Computed values

SnPbSeTe [No. 160] | HSE06@PBE | calculated bandgap energy 0.54 eV
HfSnSi2O8 [No. 119], -0.5% uniaxial strain along [001] | HSE06@PBE | calculated bandgap energy 4.79 eV
RuO2 [No. 136] | r²SCAN (remark: without LO-TO splitting) | highest optical phonon frequency at Γ 711 1/cm; vs expt.: highest zone-centre phonon 716 cm⁻¹ (rutile, single crystal, B2g, highest of Raman-active modes only, Raman scattering)
Li4AgCuBi2 [R3m] | PBE | density of electronic states g(E) within roughly 0.2 eV on either side of the Fermi level 0.061 states/eV per atom
YSc2N3 [No. 63] | r²SCAN (remark: doubtful) | mean high-frequency relative permittivity 6.719
AlB5N6 [No. 38] | LDA (remark: doubtful: it includes the strain energy of another functional's geometry) | formation energy per atom -1.25 eV atom⁻¹
In3Al3PAs5 [No. 156], +1.5% biaxial strain in the (0001) plane | LDA | mean atomic volume 25.0 Å³ per atom
ordered NiGe0.25Si0.75 [No. 146], -2.25% biaxial strain in the (10-10) plane | LDA | calculated bandgap energy 0.00 eV
AgBi3 [No. 221] | MACE-MPA-0 (machine-learned potential) | lowest q = 0 optical phonon frequency ν_opt (minus sign if imaginary) -33.71 1/cm
Li2TaNbO6 [R3], +1.5% biaxial strain in the (0001) plane | PBE | length of lattice vector a 5.329 angstrom | unit-cell parameter c 14.42 angstrom | ρ 5.391 g/cm³ | mean nearest-neighbour distance 1.974 angstrom | minimum distance from Ta to its nearest neighbors 1.919 angstrom | longest Ta–neighbour distance in the first coordination sphere 2.128 angstrom
Co [No. 139] | EAM (force field) (remark: doubtful: it relaxed to a cell whose proportions differ from the given one's by over 8%) | compression modulus 203 GPa; vs expt.: Co (P63/mmc): bulk modulus 187 GPa (polycrystal, 298 K)
NbMnP [No. 62] | SevenNet-l3i5 (machine-learned potential) | formation energy per atom -0.84 eV atom⁻¹